Calculated properties

- gaseous TiClI⁻, quartet, anion of: chloroiodotitanium: ωB97M-V//ωB97X-D3(BJ) (remark: a ground state's spin is unsure) electronic energy of the doublet relative to the quartet -0.04 eV